DFT results

compound & space group & case & theory & remark & result \\
\hline
tetragonal SnFe$_2$BaO$_6$ & #123 & - & PW91 & - & DOS within ~0.2 eV of E$_F$ 0.393 states/eV per atom; spin polarization near E$_F$ 9.10 %; largest local spin magnetic moment μ$_{spin}$ 2.832 μB \\
rhombohedral Pt$_3$ZnCaO$_8$ & #160 & - & DFT (PBE) & - & calculated E$_g$ 1.4 eV \\
monoclinic Ta$_4$Se$_7$S & #8 & - & PBE+D3(BJ) & - & V/N 21 Å3/atom \\
trigonal ZnCdO$_2$ & #156 & -1.5% isotropic strain within the (0001) plane & DFT (PBEsol) & without LO-TO splitting & highest phonon wavenumber at q = 0 (without LO–TO splitting) 550 cm^-1 \\
TiCu & P-6m2 & -2.4% biaxial strain in the (0001) plane, other dimensions held & DFT (PBEsol) & - & wavenumber of the lowest-lying optical phonon at the Brillouin zone centre (negative if imaginary) 125.0 cm^-1 \\
hexagonal YCl$_3$ & #176 & at a pressure of 3 GPa & r2SCAN meta-GGA & doubtful & directional harmonic mean hole mass ⟨1/m$_h$*⟩⁻¹ 2.042 m_e \\
cubic ZrSnO$_3$ & #221 & optimized from Pm-3m input geometry & r2SCANh & - & calculated E$_g$ 2.7 eV \\
monoclinic Y$_2$GeSiO$_7$ & #8 & +0.5% isotropic strain within the (010) plane & DFT (PBE) & - & unit cell dimension a 7.019 angstrom; unit cell dimension b 9.101 angstrom; unit cell dimension c 4.917 angstrom; volumetric mass density 4.225 g/cm^3; average nearest-neighbor distance 1.797 angstrom; minimum distance from Ge to its nearest neighbors 1.755 angstrom \\